{"compound": "TaSi2", "space_group": "P6422", "system": "(11-21) surface, outer planes as cut: TaSi2/Si/TaSi/Si at depths of 0.0/0.3/0.4/1.8 Å", "method": "RPBE//rev-vdW-DF2", "remark": "not checked against measurements", "surface energy γ [J/m^2]": 2.4}
{"compound": "polar orthorhombic HfO2 (space group 29) with a cation-site Ce fraction of 12.5%", "system": "(001) film, +2% epitaxial strain, one Hf28Ce4O64 SQS supercell", "method": "r²SCAN+rVV10", "mean qB(Ce) [e]": 2.42, "mean qB(Hf) [e]": 2.73, "mean qB(O) [e]": -1.35}
{"compound": "gas-phase reaction Al(CH3CH(CH2)CH3)I2 → AlI2 + CH3CH(CH2)CH3", "method": "optB88-vdW//PBE0-D3(BJ)", "remark": "not checked against measurements", "ΔrH(298 K) [kJ/mol]": 292.9}
{"compound": "pristine monoclinic HfO2(-111)", "system": "surface Hf atom (bonded to 5 O, and to 2 F of the adsorbate; 0.8 Å below the adsorbate-free surface's top heavy atom) beside reacted WF6 (split into F5W (on Hf and O) and F (on Hf)), surface concentration Γ = 0.76 nm⁻²", "method": "r²SCAN on r²SCAN+rVV10 geometries", "remark": "other products may be lower", "Bader atomic charge q(Hf) in the electronic ground state [e]": 2.71, "Bader charge on Hf in the core-hole state, including the charge of the hole [e]": 2.86}
{"compound": "gas-phase reaction CH3CH(CH3)NC(CH3)NC(CH3)CH3 → CH3C(CH3)NC(CH3)NH + CH3CHCH2", "method": "transition-state theory on ωB97M-V//PBE0-D3(BJ) with Lindemann falloff", "remark": "this method missed its lab check on main-group rates", "log10 of the first-order rate constant in s⁻¹ at 300 °C under 100 Pa of N2": -12.8}
{"compound": "intermediate in the aqueous cleavage of the Si-O bond of SiF3-OSi(OH)3 (a cluster model of SiO2) by water (helped by F⁻)", "system": "3 further explicit waters, etchant at 1 mol/L, associative path; at this point: adduct", "method": "ωB97M-V/SMD//B3LYP-D4", "Wiberg bond index of the Si–O bond to the leaving group": 0.67, "net atomic charge of the silicon centre from intrinsic atomic orbitals [e]": 2.00, "IAO charge on the leaving O [e]": -1.03}
{"compound": "gaseous Ti(NEt2)2⁺", "system": "doublet, rearranged, cation of: bis(diethylamido)titanium", "method": "ωB97X-D3(BJ)", "zero-point energy EZP [eV]": 7.611}
{"compound": "niobium disilicide (NbSi2)", "space_group": "P6422", "system": "(0001) surface", "method": "rev-vdW-DF2", "remark": "not checked against measurements", "surface energy γ [J/m^2]": 2.5}